Task: estimate the r2SCAN+rVV10 result for octylphosphonic acid adsorbed on methyl-functionalized amorphous SiO$_{2}$ (model of SiOCH) with 2.8 Si-CH$_{3}$/nm² and 1.4 OH/nm² (cell footprint 2.90 nm²) (remark: not checked against measurements; one patch of a glass that a learned potential made; the slab may have a lower form).
Answer: E$_{ads}$ of the molecule (negative = bound) -1.48 eV

Task: estimate the r2SCAN+rVV10 result for (cyclopentadienyl)tris(dimethylamido)hafnium adsorbed on (2×1)-O/W(110) with 1/2 ML of O at 3-fold sites (cell footprint 1.13 nm²) (remark: not checked against measurements; crowded by its periodic images).
Answer: E$_{ads}$ of the molecule (negative = bound) -2.05 eV

Q: What does rev-vdW-DF2//r2SCAN+rVV10 give for tricarbonyl(trimethylenemethane)ruthenium adsorbed on a full inhibitor layer of HCOOH (bound by HCOOH + NH2* → CHO2* + NH3; 4.3 per nm²) on a-Si$_{3}$N$_{4}$ slab terminated by NH$_{2}$ (4.3 nm⁻²) and NH (4.3 nm⁻²) (cell footprint 1.16 nm²) (remark: not checked against measurements; one patch of a glass that a learned potential made; the slab has a lower form)?
A: The E$_{ads}$ of the molecule (negative = bound) is -0.54 eV.

Q: What does rev-vdW-DF2//r2SCAN+rVV10 give for HfI4 adsorbed on a full inhibitor layer of aniline (bound by aniline → C6H6N* + ½ H2; 1.9 per nm²) on clean (0001) facet of Ru (cell footprint 1.57 nm²) (remark: not checked against measurements)?
A: The E$_{ads}$ of the molecule (negative = bound) is -1.67 eV.